DFT results

Calculations on CsPtGe (space group Cmce) with r²SCAN yield a ΔHf of -0.5 eV/atom.
With r2SCAN+rVV10, we obtain for orthorhombic Sr3Au11 (space group Immm) a crystallographic density Dx of 13.19 g/cm³, a formation energy ΔEcp relative to the most competing phases of 15 meV atom⁻¹, a cohesive energy (E_coh) of 3.94 eV/atom and a density of states at the Fermi energy of 0.24 per eV per atom.
With r²SCAN, we obtain for the (130) surface of Nb4BeC2 (space group Cmcm) an adsorption energy of intact NH3 (r²SCAN) of -1.19 eV.
Calculations on tetragonal Sc4PdZn3(104) surface (space group P4/mmm) with r²SCAN (remark: on (104), with the saddle 0.52 eV below the gas) yield a r²SCAN barrier height Eb for dissociative chemisorption of gaseous H2S of 0.00 eV.
Calculations on monoclinic Ca3PbV12O32 (space group C2/m) with HSE yield a calculated band gap of 2.3 eV.
Calculations on monoclinic TlBiF4(001) surface (space group P2_1/m) with band alignment in G0W0 (on r2SCAN's bands) yield a G₀W₀ ionization energy (IE) of the lowest-energy facet of 7.71 eV and an E_vac − E_CBM (G0W0, most stable face) of 1.68 eV.
With r²SCAN, we obtain for the (110) surface of chalcopyrite LiInSe2 (space group I-42d) an adsorption energy of intact CH4 (r²SCAN) of -0.13 eV.
With r²SCAN, we obtain for orthorhombic Tc3Si (space group Immm) a bulk modulus of 300 GPa.
With r2SCAN+rVV10, we obtain for hexagonal CaZnOS (calcium zinc oxysulfide) (space group P6_3mc) a ΔHf of -2.1 eV/atom.
With r²SCAN, we obtain for H(i) in MnP-type iridium monosilicide (space group Pnma) a H binding energy (one added atom) of -0.59 eV, a lattice volume expansion due to a single hydrogen interstitial of 4.5 Å3 and a net spin moment change of the simulation cell after inserting one hydrogen atom of 0.00 μ_B.
With r2SCAN+rVV10, we obtain for the (10-12) surface of Zr3Ti2Ga3 (space group P63/mcm) an E_vac − EF of 4.2 eV.
With r²SCAN, we obtain for rhombohedral Pd3AuGa4 (space group R3) a crystallographic density Dx of 10.85 g/cm³, a formation energy ΔEcp relative to the most competing phases of 17 meV atom⁻¹, a cohesive energy (E_coh) of 3.92 eV/atom and a density of states at the Fermi energy of 0.17 per eV per atom.